First-principles data

* monoclinic WMo3ReS10 (Cm, no. 8), atomically thin sheet, thickness of 2 layers: HSE06+D3(BJ) electronic density of states near the Fermi level (within about 0.2 eV) 0.098 states/eV per atom
* rhombohedral Zr2TaSe6 (R-3, no. 148): vdW-DF2 (remark: doubtful: the average over energy may be far from the value at the Fermi level itself, and can even change the other way) electronic density of states near the Fermi level (within about 0.2 eV) 0.553 states/eV per atom
* monoclinic TiPt2Zn2 (C2/m, no. 12): HSE06 electronic density of states near the Fermi level (within about 0.2 eV) 0.345 states/eV per atom
* Hf2Co2Zn (Immm): r²SCAN electronic density of states near the Fermi level (within about 0.2 eV) 0.811 states/eV per atom
* LaNi2Zn5, thin film exposing the (010) face, roughly 7 angstroms thick, using the ordered phase's crystallographic axes, outermost zinc atoms replaced by mercury: HSE06 (remark: doubtful) electronic density of states near the Fermi level (within about 0.2 eV) 0.506 states/eV per atom
* Zr2RuGe2 (P4/mbm), (100) surface, 9.7 Å film: HSE06 electronic density of states near the Fermi level (within about 0.2 eV) 0.544 states/eV per atom
* tetragonal Cr3Si4 (I4/mmm, no. 139): r²SCAN electronic density of states near the Fermi level (within about 0.2 eV) 0.363 states/eV per atom
* Mn3Ni (P63/mmc), (10-10) surface, 4.3 Å film: GGA-PBEsol electronic density of states near the Fermi level (within about 0.2 eV) 1.207 states/eV per atom
* tetragonal CoPtCuAl5 (P4mm, no. 99), (110) surface, 8.0 Å slab: HSE06 electronic density of states near the Fermi level (within about 0.2 eV) 0.280 states/eV per atom, degree of spin polarisation around E_F -5.27 %, largest atomic spin magnetic moment 1.602 Bohr magnetons
* tetragonal HfPd4Au4 (I4/mmm, no. 139), (001) surface, 5.8 Å slab: BEEF-vdW electronic density of states near the Fermi level (within about 0.2 eV) 0.570 states/eV per atom
* hexagonal BaPdP (P-6m2, no. 187), (11-20) surface, 10.4 Å slab: HSE06 electronic density of states near the Fermi level (within about 0.2 eV) 0.517 states/eV per atom
* PdZrSb2, thin film exposing the (100) face, thickness ≈ 8 Å, indices referred to the ordered cell: mBEEF electronic density of states near the Fermi level (within about 0.2 eV) 0.640 states/eV per atom
* cubic NbW3 (Fm-3m, no. 225), (110) surface, 4.5 Å slab: HSE06 electronic density of states near the Fermi level (within about 0.2 eV) 0.701 states/eV per atom
* tetragonal Fe3Co2 (P4/mmm, no. 123), (110) surface, 4.0 Å slab: r²SCAN electronic density of states near the Fermi level (within about 0.2 eV) 0.761 states/eV per atom, largest atomic spin magnetic moment 3.075 Bohr magnetons
* Au3Cu2, (001) film, about 13 Å thick ({111} on the underlying tetragonal axes): HISS+SOC (remark: doubtful) electronic density of states near the Fermi level (within about 0.2 eV) 0.241 states/eV per atom
* hexagonal Ta2WMoP4 (P-6m2, no. 187), (11-20) surface, 8.1 Å slab: r2SCAN+rVV10 electronic density of states near the Fermi level (within about 0.2 eV) 0.813 states/eV per atom